aqueous [CrF2(OH)3(H2O)]²⁻ (octahedral, quartet) was studied in ωB97M-V/SMD//B3LYP-D4 with no outer waters, where its Wiberg bond order of the Cr–F bond equals 0.36, its smallest Wiberg bond order among the Cr–OH bonds equals 0.46, its highest WBI among the Cr–OH bonds equals 0.52 and its Cr–OH2 Wiberg bond index equals 0.20.